AlTiZr2 (Fm-3m), Y incorporated on the Zr sublattice, 1 out of 16 by r2SCAN meta-GGA => unit-cell edge length a 6.885 Å, average bond length at the dopant site (8 nearest neighbors) 3.056 Å, change in cell volume per atom 1.199 %